Calculated properties

## TaNbAsP (Cm)
rev-vdW-DF2 results
alloy formation enthalpy from the Cm parent compounds Nb$_2$AsP and Ta$_2$AsP: 1.635 meV/atom